Calculated properties

Ba2SbO2SBr (P21/m) / r2SCAN+rVV10 / hole eff. mass (20° from [10−1]) 1.9 m0 / hole effective mass along b 2.5 m0 / hole eff. mass (19° from [101]) 3.6 m0
NaTeO2Cl (P2_1/m, No. 11) / r2SCAN shifted to the HSE06 gap / long-wavelength refractive index 1.93 / electronic dielectric constant 3.73 / n at 589 nm 1.99 / long-wavelength refractive-index anisotropy 0.196 / Δn(589 nm) 0.226 / V_d 23
K2Mn3Cl8 (C2/m, No. 12) / r2SCAN+U+rVV10 shifted to the HSE06 gap / long-wavelength refractive index 1.68 / electronic dielectric constant 2.83 / n at 589 nm 1.71 / long-wavelength refractive-index anisotropy 0.012 / Δn(589 nm) 0.014 / V_d 43
Cu2In2O5 (P2/c, No. 13) / r2SCAN shifted to the HSE06 gap / long-wavelength refractive index 2.13 / electronic dielectric constant 4.53 / n at 589 nm 2.24 / long-wavelength refractive-index anisotropy 0.129 / Δn(589 nm) 0.166 / photon energy hν at the 1 per micron onset of direct absorption 2.88 eV